{"compound": "monoclinic Ni2Te3O8", "space_group": "C2/c", "method": "r²SCAN", "formation energy [eV atom⁻¹]": -1.13}
{"compound": "La4RhH12", "space_group": "Im-3m", "method": "r²SCAN", "formation energy [eV atom⁻¹]": -0.52}